Relaxed structures from a DFT study of Ge on In's site at the P core of the 30° Shockley partial in InP (F-43m)

They can include metastable forms and reference structures, such as a clean host or a free molecule. Learned potentials proposed many of the starting structures, and made any amorphous part.

The defect in the dipole's cell (GeIn287P288, net moment 1 μB), relaxed in r2SCAN:
576
Lattice="22.3452 -20.4671 0.9988 21.172 20.4671 -0.9253 0 0 16.707" pbc="T T T"
P 13.009 9.77 -0.395
In 27.551 7.238 -0.253
P 27.523 9.791 -0.254
In 15.435 10.619 -0.27
In 29.915 10.678 -0.344
P 17.894 6.383 -0.222
P 25.149 6.38 -0.19
In 20.313 7.228 -0.186
P 20.29 9.784 -0.203
In 22.705 10.637 -0.198
P 15.468 13.184 -0.247
P 22.716 13.193 -0.16
In 17.894 14.036 -0.168
In 25.127 14.054 -0.199
In 17.963 3.829 -0.148
In 25.217 3.826 -0.13
P 17.967 16.595 -0.075
P 25.168 16.607 -0.112
In 15.699 0.441 0.043
In 22.94 0.416 0.027
In 20.395 17.465 -0.049
In 27.998 -2.99 0.241
P 13.265 -0.385 0.205
In 13.444 -2.974 0.285
P 30.53 -7.245 0.399
In 11.138 -6.406 0.437
P 11.086 -3.87 0.41
P 32.97 -3.752 0.378
In 32.948 -6.342 0.491
P 8.738 -7.251 0.616
In 6.401 -2.984 0.738
In 35.413 -2.967 0.842
P 6.607 -0.436 0.945
In 4.225 0.429 0.988
P 42.946 -0.444 1.125
In 40.564 0.43 1.175
P 35.653 -0.419 1.268
P 4.435 2.986 1.257
In 6.886 3.803 1.334
P 6.932 6.37 1.441
In 35.962 3.914 1.51
P 35.978 6.455 1.553
In 9.37 7.177 1.627
P 33.546 3.155 1.719
In 31.145 7.31 1.701
P 31.13 9.852 1.728
In 11.797 10.653 1.671
P 9.954 -0.478 1.821
P 11.907 2.743 1.788
P 14.228 6.332 1.776
P 28.764 6.401 1.832
P 16.65 9.767 1.828
In 26.32 10.648 1.841
In 14.3 3.764 1.873
In 28.812 3.846 1.889
P 21.529 6.379 1.909
In 16.654 7.202 1.856
In 23.939 7.232 1.897
P 23.913 9.788 1.887
In 19.072 10.624 1.884
P 19.098 13.185 1.921
P 26.322 13.202 1.88
In 21.517 14.046 1.937
P 19.184 2.977 1.958
P 26.425 2.971 1.964
In 21.596 3.824 1.973
P 21.583 16.604 2.031
In 24.003 17.476 2
P 31.305 -0.454 2.053
P 16.909 -0.426 2.136
P 24.176 -0.444 2.113
Ge 12.065 0.363 2.133
In 19.317 0.426 2.111
In 26.571 0.418 2.08
In 33.544 0.677 2.157
P 19.535 -17.478 2.296
In 21.949 -16.618 2.257
P 22.01 -14.059 2.34
P 19.586 -7.233 2.348
In 21.997 -6.393 2.338
P 21.93 -3.837 2.258
In 17.074 -2.978 2.273
In 24.342 -2.996 2.273
In 17.212 -13.176 2.392
In 24.43 -13.212 2.353
P 24.449 -10.652 2.378
P 17.204 -10.625 2.416
In 19.615 -9.787 2.373
In 26.873 -9.817 2.427
P 26.861 -7.253 2.39
In 14.733 -6.38 2.422
P 14.673 -3.822 2.357
P 29.239 -3.843 2.364
In 31.663 -2.984 2.417
In 12.361 -9.761 2.538
P 12.325 -7.205 2.549
In 29.284 -6.409 2.467
In 9.953 -2.928 2.519
P 31.733 -10.708 2.572
P 34.165 -7.233 2.607
In 7.552 -6.395 2.721
In 36.6 -6.416 2.829
P 7.583 -3.85 2.801
P 36.661 -3.85 2.915
In 39.111 -3.018 3.018
P 3.028 -0.431 3.084
In 7.928 0.439 3.051
P 39.364 -0.464 3.244
In 0.63 0.431 3.154
In 36.999 0.408 3.328
P 8.115 2.97 3.457
P 37.116 2.975 3.563
In 34.774 7.298 3.649
P 10.6 6.27 3.731
In 10.581 3.676 3.785
In 32.344 4.011 3.808
P 32.346 6.53 3.794
In 13.003 7.197 3.844
P 13.01 9.773 3.779
In 29.926 10.675 3.832
In 27.553 7.25 3.922
P 27.526 9.802 3.922
In 15.433 10.627 3.906
P 15.461 13.194 3.93
P 15.544 2.976 3.994
P 30.017 2.986 3.973
In 17.966 3.823 4.037
In 25.212 3.828 4.044
P 17.891 6.377 3.958
P 25.152 6.382 3.984
In 20.31 7.225 3.991
P 20.29 9.782 3.974
In 22.705 10.637 3.978
P 22.719 13.195 4.018
In 17.889 14.038 4.011
In 25.131 14.057 3.982
In 30.095 0.422 4.135
P 22.814 2.97 4.068
P 17.953 16.598 4.111
P 25.187 16.615 4.073
In 20.381 17.466 4.127
P 27.731 -0.459 4.205
P 13.168 -0.361 4.198
P 20.564 -0.436 4.187
In 15.645 0.432 4.187
In 22.961 0.417 4.185
P 23.144 -17.476 4.342
In 25.573 -16.626 4.348
In 20.709 -2.988 4.334
In 18.345 -16.615 4.395
P 25.636 -14.064 4.444
In 20.808 -13.205 4.433
P 23.212 -7.244 4.434
In 18.371 -6.388 4.432
P 25.568 -3.852 4.38
P 18.306 -3.834 4.353
In 13.438 -2.953 4.414
In 27.985 -3.006 4.427
P 18.395 -14.055 4.469
In 28.063 -13.226 4.517
P 28.093 -10.659 4.529
P 20.818 -10.646 4.459
In 15.997 -9.782 4.511
In 23.234 -9.803 4.462
P 15.966 -7.231 4.489
In 25.632 -6.41 4.468
P 13.592 -10.627 4.59
In 30.522 -9.821 4.639
P 30.531 -7.241 4.577
P 32.982 -3.759 4.56
In 11.116 -6.342 4.652
In 32.951 -6.349 4.67
P 11.047 -3.764 4.679
P 8.736 -7.245 4.801
In 6.431 -2.993 4.927
In 35.441 -3.001 5.005
P 6.684 -0.436 5.121
In 4.266 0.429 5.176
P 42.904 -0.439 5.287
In 33.542 0.671 5.309
P 35.78 -0.466 5.414
In 40.514 0.432 5.365
P 4.439 2.986 5.44
In 6.875 3.83 5.533
P 6.931 6.388 5.619
In 35.968 3.912 5.661
P 35.977 6.453 5.721
In 9.375 7.175 5.794
In 11.797 10.655 5.848
P 33.56 3.134 5.853
In 31.136 7.31 5.905
P 31.13 9.848 5.911
P 11.841 2.896 5.955
In 28.797 3.848 6.048
P 14.234 6.357 5.957
P 28.756 6.401 6.006
In 16.66 7.214 6.035
P 16.652 9.776 6.003
In 26.313 10.629 6.021
P 19.197 2.976 6.135
P 26.413 2.968 6.137
In 14.277 3.792 6.052
P 21.53 6.376 6.084
In 23.939 7.225 6.073
P 23.905 9.779 6.064
In 19.075 10.626 6.06
P 19.098 13.185 6.095
P 26.301 13.179 6.065
In 21.515 14.046 6.112
P 16.949 -0.433 6.242
P 31.424 -0.41 6.201
In 21.606 3.822 6.152
P 21.575 16.604 6.201
In 23.99 17.479 6.174
P 24.147 -0.45 6.295
In 19.348 0.424 6.252
In 26.532 0.415 6.279
In 21.94 -16.617 6.436
P 21.923 -3.84 6.435
In 17.093 -2.984 6.43
P 19.522 -17.476 6.477
P 22.006 -14.058 6.518
In 24.426 -13.209 6.531
In 19.613 -9.788 6.549
P 19.581 -7.234 6.525
In 21.993 -6.395 6.515
P 14.695 -3.827 6.477
P 29.253 -3.829 6.542
In 24.335 -3.001 6.451
In 12.057 0.396 6.498
In 17.212 -13.179 6.567
P 17.202 -10.628 6.593
P 24.448 -10.648 6.555
In 26.873 -9.812 6.611
P 26.865 -7.247 6.571
In 14.749 -6.387 6.573
In 29.289 -6.398 6.646
In 31.678 -2.95 6.591
P 31.735 -10.709 6.743
In 12.378 -9.818 6.687
P 12.363 -7.275 6.671
P 34.163 -7.233 6.786
In 7.531 -6.441 6.914
In 9.922 -3.099 6.91
In 36.595 -6.407 7.014
P 7.522 -3.901 7.018
P 36.64 -3.84 7.117
In 39.085 -2.997 7.198
P 2.997 -0.428 7.232
In 0.607 0.434 7.298
In 7.654 0.432 7.342
P 39.27 -0.436 7.428
In 36.885 0.47 7.573
P 8.089 2.956 7.633
P 9.926 -0.636 7.757
P 37.089 3.019 7.752
In 34.768 7.273 7.83
P 10.579 6.31 7.925
In 10.559 3.727 7.986
In 32.346 3.908 7.973
P 32.354 6.455 7.959
In 12.997 7.207 8.024
P 13.008 9.782 7.958
In 29.912 10.65 8.017
P 29.989 2.998 8.138
P 17.901 6.388 8.133
In 27.549 7.227 8.107
P 27.517 9.778 8.102
In 15.434 10.629 8.082
P 15.463 13.193 8.103
P 15.562 2.975 8.153
In 17.973 3.836 8.206
In 25.218 3.821 8.229
P 25.146 6.374 8.164
In 20.318 7.229 8.168
P 20.289 9.784 8.152
In 22.703 10.633 8.157
P 22.704 13.187 8.197
In 17.889 14.041 8.182
In 25.113 14.043 8.166
In 30.152 0.455 8.253
P 22.818 2.966 8.25
P 17.952 16.6 8.272
P 25.137 16.594 8.255
In 20.377 17.469 8.298
P 13.512 -0.485 8.411
P 20.546 -0.433 8.369
P 27.769 -0.446 8.356
In 15.85 0.436 8.358
In 22.946 0.413 8.372
P 23.137 -17.475 8.517
In 25.565 -16.62 8.529
P 18.3 -3.832 8.529
In 20.704 -2.985 8.511
In 18.33 -16.608 8.577
P 25.635 -14.061 8.618
P 18.389 -14.048 8.65
In 20.802 -13.201 8.611
P 20.814 -10.642 8.638
In 23.231 -9.8 8.641
P 23.21 -7.241 8.612
In 18.365 -6.388 8.61
In 25.63 -6.405 8.646
P 25.569 -3.846 8.557
In 13.541 -3.04 8.608
In 27.987 -2.993 8.601
In 28.067 -13.233 8.708
P 28.093 -10.665 8.711
In 15.988 -9.786 8.687
P 15.958 -7.231 8.663
P 32.975 -3.754 8.737
P 13.586 -10.647 8.771
In 30.522 -9.823 8.814
P 30.53 -7.244 8.753
In 11.179 -6.569 8.813
In 32.948 -6.34 8.847
P 11.226 -4.06 8.825
P 8.74 -7.28 8.981
In 6.359 -2.993 9.127
In 35.416 -2.933 9.201
P 6.428 -0.445 9.367
P 42.905 -0.437 9.444
In 4.087 0.45 9.391
In 40.522 0.431 9.504
P 35.611 -0.394 9.615
P 4.411 2.994 9.627
In 6.875 3.791 9.731
P 6.929 6.361 9.809
In 35.926 3.899 9.872
P 35.969 6.446 9.911
P 9.995 -0.657 10.011
P 33.523 3.126 10.049
In 9.362 7.191 9.99
In 11.795 10.662 10.027
P 11.902 2.904 10.096
P 14.25 6.378 10.127
In 31.145 7.284 10.06
P 31.135 9.824 10.083
In 14.305 3.819 10.211
P 28.762 6.382 10.187
In 16.671 7.229 10.21
P 16.655 9.787 10.18
P 23.911 9.782 10.241
In 19.076 10.633 10.238
In 26.318 10.635 10.198
P 26.316 13.186 10.236
P 19.199 2.98 10.31
P 26.426 2.964 10.321
In 21.606 3.827 10.328
In 28.819 3.827 10.258
P 21.534 6.38 10.262
In 23.943 7.228 10.254
P 19.089 13.191 10.274
In 21.505 14.045 10.292
P 31.265 -0.461 10.354
In 26.562 0.41 10.442
P 21.549 16.601 10.382
In 23.96 17.471 10.359
P 16.993 -0.43 10.483
P 24.162 -0.445 10.473
In 12.271 0.38 10.47
In 19.377 0.43 10.466
P 19.516 -17.478 10.649
In 21.93 -16.615 10.61
P 21.919 -3.834 10.615
In 17.113 -2.983 10.624
In 24.333 -2.997 10.628
P 22.002 -14.057 10.693
In 24.423 -13.211 10.708
P 24.444 -10.651 10.732
In 19.607 -9.785 10.728
P 26.855 -7.257 10.748
P 19.575 -7.229 10.706
In 21.989 -6.391 10.693
P 14.731 -3.857 10.708
P 29.229 -3.853 10.719
In 33.507 0.659 10.682
In 17.2 -13.176 10.75
P 17.194 -10.621 10.776
In 26.87 -9.82 10.791
In 14.762 -6.408 10.77
In 29.279 -6.415 10.824
In 9.992 -3.119 10.842
In 31.646 -2.967 10.76
P 31.73 -10.697 10.927
In 12.388 -9.854 10.892
P 12.387 -7.323 10.902
P 34.163 -7.226 10.962
In 7.546 -6.417 11.085
In 36.597 -6.404 11.182
P 7.571 -3.874 11.163
P 36.656 -3.841 11.27
In 39.104 -3.009 11.372
P 2.895 -0.438 11.446
In 7.887 0.333 11.391
In 0.53 0.44 11.503
P 39.361 -0.458 11.593
In 36.977 0.379 11.692
P 8.159 2.886 11.793
P 37.095 2.962 11.92
In 34.776 7.284 12.02
In 10.606 3.706 12.135
P 10.593 6.297 12.093
P 13.009 9.784 12.133
In 32.378 3.992 12.167
P 32.349 6.517 12.154
In 13.002 7.209 12.195
In 29.925 10.655 12.186
P 15.555 2.978 12.325
P 30.039 2.966 12.329
P 17.9 6.385 12.308
P 25.154 6.376 12.341
In 20.316 7.229 12.344
In 27.557 7.237 12.279
P 20.291 9.784 12.326
P 27.526 9.788 12.277
In 15.433 10.635 12.259
In 22.704 10.636 12.332
P 15.457 13.2 12.283
In 25.122 14.051 12.334
P 22.818 2.968 12.427
In 17.967 3.83 12.38
In 25.218 3.821 12.404
P 22.712 13.191 12.369
In 17.884 14.042 12.366
P 25.165 16.602 12.413
In 15.75 0.43 12.539
In 30.119 0.388 12.482
P 17.944 16.601 12.466
In 20.368 17.468 12.487
P 27.734 -0.46 12.563
P 13.377 -0.444 12.632
P 20.562 -0.43 12.578
In 22.963 0.416 12.559
P 23.12 -17.472 12.695
In 18.316 -16.619 12.749
In 25.551 -16.615 12.714
P 25.56 -3.851 12.735
P 18.305 -3.826 12.73
In 20.709 -2.982 12.7
P 18.387 -14.057 12.824
P 25.629 -14.056 12.8
In 20.799 -13.204 12.788
P 20.81 -10.644 12.814
In 23.227 -9.802 12.817
P 23.205 -7.243 12.789
In 18.368 -6.381 12.798
In 25.625 -6.409 12.823
In 13.494 -2.998 12.772
In 27.978 -3.005 12.78
In 28.067 -13.24 12.89
P 28.095 -10.67 12.889
In 15.994 -9.774 12.878
P 15.962 -7.22 12.872
P 30.534 -7.243 12.932
P 32.986 -3.741 12.906
P 13.598 -10.643 12.978
In 30.523 -9.823 13.002
In 11.158 -6.447 12.967
In 32.951 -6.331 13.023
P 11.14 -3.914 12.953
P 8.748 -7.27 13.149
In 6.394 -2.967 13.276
In 35.454 -2.981 13.371
P 6.53 -0.425 13.445
In 4.166 0.43 13.502
In 33.589 0.652 13.496
P 42.882 -0.439 13.667
In 40.497 0.429 13.729
P 35.832 -0.475 13.824
P 4.431 2.981 13.785
In 6.905 3.746 13.875
In 35.956 3.907 14.024
P 6.94 6.329 13.973
P 35.981 6.452 14.092
P 9.793 -0.588 14.172
P 33.571 3.103 14.223
In 9.373 7.156 14.167
In 11.794 10.652 14.205
P 11.898 2.906 14.28
P 14.249 6.375 14.302
In 31.144 7.306 14.261
P 31.133 9.845 14.271
In 14.295 3.814 14.384
In 28.818 3.836 14.395
P 21.53 6.377 14.439
P 28.764 6.393 14.363
In 16.669 7.226 14.383
In 23.94 7.227 14.427
P 16.657 9.785 14.354
P 23.909 9.781 14.417
In 19.079 10.631 14.413
In 26.317 10.636 14.372
P 19.1 13.189 14.448
P 26.313 13.186 14.408
P 19.19 2.978 14.487
P 26.427 2.968 14.497
In 21.6 3.822 14.505
In 21.517 14.048 14.465
In 23.994 17.477 14.521
P 31.475 -0.388 14.56
In 19.326 0.427 14.646
In 26.554 0.415 14.643
P 21.577 16.605 14.553
P 16.918 -0.421 14.671
P 24.161 -0.445 14.666
In 12.03 0.362 14.692
P 19.51 -17.478 14.826
In 21.926 -16.616 14.791
P 21.923 -3.836 14.8
In 17.08 -2.973 14.806
In 24.336 -2.997 14.81
P 22.002 -14.056 14.871
In 17.211 -13.175 14.925
In 24.421 -13.207 14.887
P 24.447 -10.646 14.908
In 19.612 -9.785 14.908
P 19.579 -7.23 14.888
P 26.866 -7.246 14.921
In 21.992 -6.392 14.874
P 14.677 -3.798 14.9
P 29.258 -3.828 14.89
In 31.676 -2.919 14.929
P 17.202 -10.623 14.958
In 26.873 -9.811 14.963
In 14.738 -6.361 14.957
In 29.29 -6.395 14.997
In 9.925 -2.955 15.024
P 31.734 -10.723 15.107
In 12.376 -9.8 15.066
P 12.355 -7.257 15.061
P 34.161 -7.234 15.139
In 7.541 -6.412 15.248
P 7.555 -3.878 15.33
In 36.595 -6.416 15.372
P 36.649 -3.853 15.475
In 39.091 -2.999 15.562
P 2.993 -0.432 15.604
In 7.926 0.33 15.589
In 0.61 0.434 15.672
P 39.31 -0.444 15.819
In 36.932 0.465 15.927
P 8.127 2.893 15.992
P 37.104 3.014 16.106
In 34.767 7.298 16.189
In 10.576 3.662 16.303
In 32.368 3.909 16.308
P 10.597 6.263 16.292
P 32.362 6.459 16.325
In 13.001 7.192 16.373
P 15.547 2.981 16.502
P 30.008 3.003 16.501
In 30.2 0.46 16.597
P 22.815 2.969 16.604
P 20.538 -0.432 16.746
P 27.811 -0.439 16.724
P 23.14 -17.474 16.864
In 18.341 -16.609 16.933
In 25.571 -16.624 16.873
P 18.291 -3.827 16.9
P 25.58 -3.842 16.91
In 20.697 -2.985 16.874
P 18.397 -14.05 17.003
P 25.636 -14.063 16.97
In 20.808 -13.201 16.967
In 28.071 -13.243 17.042
P 20.821 -10.643 16.991
In 15.985 -9.774 17.048
In 23.236 -9.799 16.994
P 15.95 -7.218 17.037
P 23.217 -7.24 16.965
In 18.36 -6.383 16.973
In 25.637 -6.401 16.996
P 28.095 -10.671 17.057
P 13.579 -10.618 17.152
In 30.522 -9.825 17.169
